Simulation summary

[DD-PBE0 on HSE06 geometries] 3C-silicon carbide, Si self-interstitial (Si(i)), 3C polytype, charge +1, spin 1/2, about Cs symmetry, nucleus: C with 4 Si at 1.89 to 1.91 Å, 2.68 Å from the atom with the most spin, mean of 2 alike (remark: this charge is never the stable one; the state is in doubt): ¹³C Fermi contact term a = 19.4 MHz, axial component b of the carbon-13 hyperfine tensor (A∥ = a + 2b) = 3.55 MHz, ∫(ρ↑ − ρ↓) dV over the atom's Voronoi cell = 0.041 electrons
[PBEsol on HSE06 geometries] cubic diamond (carbon), monovacancy (V(C)), charge +1, spin 1/2, about C2v symmetry, nucleus: C with 4 C at 1.50 to 1.56 Å, 1.5 Å from the atom with the most spin, mean of 4 alike: ¹³C Fermi contact term a = -10.6 MHz, axial component b of the carbon-13 hyperfine tensor (A∥ = a + 2b) = 1.01 MHz, ∫(ρ↑ − ρ↓) dV over the atom's Voronoi cell = 0.002 electrons